Calculated properties

compound & system & method & remark & maximum zone-center phonon frequency (no LO-TO splitting) [cm-1] \\
\hline
orthorhombic PtSi & +2% strain applied along the [001] axis & r²SCAN & without LO-TO splitting & 405 \\